Simulation summary

## Ag2Ga2SeSTe2 (C2)
DFT (LDA) results
E$_{f}$: -0.32 eV per atom

## CaZn2SnSi (I-4m2)
DFT-HSE06 results
E$_{f}$: -0.17 eV per atom

## Ga$_{4}$ZnP$_{4}$S (R3m)
PET-MAD-S 1.6 (machine-learned potential) results
E$_{f}$: -0.61 eV per atom

## AuAgBeGeO$_{4}$ (I$\bar{4}$)
DFT-PBEsol results
E$_{f}$: -1.17 eV per atom

## TlNaTeSe$_{4}$ (Cm)
DFT-r2SCAN results
E$_{f}$: -0.40 eV per atom

## Cd$_{3}$ZnMg$_{2}$Se$_{6}$ (P1)
DFT-r2SCAN results
E$_{f}$: -1.01 eV per atom

## SnHgCu$_{2}$Se$_{2}$STe (Cm)
r2SCAN+SOC results
E$_{f}$: -0.31 eV per atom

## HgBaRbSb (F$\bar{4}$3m)
vdW-DF3-opt2 results
E$_{f}$: -0.70 eV per atom

## K2InBr5 (C2)
DFT-PBEsol results
E$_{f}$: -1.42 eV per atom

## V$_{3}$NbO$_{10}$ (P1)
DFT-HSE06 results
E$_{f}$: -2.42 eV per atom

## Rh$_{4}$ZrMg$_{3}$ (P4/mmm)
MACE-MPA-0 (machine-learned potential) results
E$_{f}$: -0.69 eV per atom

## RhLuF$_{6}$ (R$\bar{3}$)
DFT-r2SCAN results
E$_{f}$: -3.05 eV per atom

## Zn$_{3}$Ca$_{2}$ (Immm)
DFT-r2SCAN results
E$_{f}$: -0.28 eV per atom

## GeSSe (P-3m1)
SCAN results
remark: doubtful: it includes the strain energy of another functional's geometry
E$_{f}$: -0.19 eV per atom

## Sn$_{3}$AgSr$_{2}$ (Cm)
rev-vdW-DF2 results
E$_{f}$: -0.46 eV per atom

## ordered LiBa$_{0.5}$Sr$_{0.5}$Sb (P$\bar{3}$m1)
DFT-PBEsol results
E$_{f}$: -0.97 eV per atom